We ran PET-OMAD-S (machine-learned potential) on tetragonal Nb2SiC (#123) and found that its GH is 89.98 GPa, its Hill-averaged Young's modulus is 235.8 GPa, its C11 is 330.4 GPa, its C12 is 198.2 GPa, its C13 is 94.65 GPa and its C33 is 424.6 GPa.